First-principles data

r²SCAN ΔSCF on r²SCAN+rVV10 geometries gives a C atom (in C4H8O; bonded to 2 H and 2 C; one of 2 alike) of reacted butanal (inserted into a surface Si-O bond) on SiO2 (amorphous, dried, strained and exposed Si, free OH: 1.4/nm²) (at a coverage of 0.69/nm²) (remark: not checked against measurements; one small patch, and a learned potential made the glass; the surface is metastable, as it has a lower form; other products may be lower) a core-level C 1s binding-energy shift (relative to C bonded to 2 H and 2 C in gaseous butanal, 1.52 and 1.52 Å from its heavy neighbours) of -0.57 eV, an initial-state part of the C 1s shift (relative to C bonded to 2 H and 2 C in gaseous butanal, 1.52 and 1.52 Å from its heavy neighbours) of 0.28 eV and a final-state (screening) part of the C 1s shift (relative to C bonded to 2 H and 2 C in gaseous butanal, 1.52 and 1.52 Å from its heavy neighbours) of -0.85 eV.